compound & symmetry & system & functional & remark & hole mass (harmonic mean over directions) [m_e] & experimental value \\
\hline
orthorhombic potassium niobium oxide & - & 5 GPa & r²SCAN & doubtful & 1.461 & - \\
orthorhombic tungsten molybdenum oxide (W3MoO12) & Pmm2 & +1% (010) biaxial strain & r²SCAN & doubtful & 1.609 & - \\
rhombohedral KCN (potassium cyanide) & R3m & 5 GPa & PBEsol & doubtful & 3.015 & - \\
rhombohedral P (phosphorus) & R-3m & 2 GPa & rVV10 & doubtful: two programs disagree under rVV10 & 1.396 & P (black, Cmce) at ambient pressure: hole mass 0.26 m_e \\
trigonal gallium aluminum arsenide (GaAlAs2) & P3m1 & - & PBEsol & - & 0.167 & - \\
tetragonal sodium lithium molybdenum oxide (NaLi2MoO4) & P-42c & - & PBEsol & doubtful: the gap is so narrow that the bands may be inverted & 2.100 & - \\
monoclinic tin bismuth sulfide (SnBi4S7) & Cm & - & PBEsol & - & 0.372 & - \\
Na2AgTlF6 & R3 & at 2.5 GPa & PBEsol & doubtful & 6.782 & - \\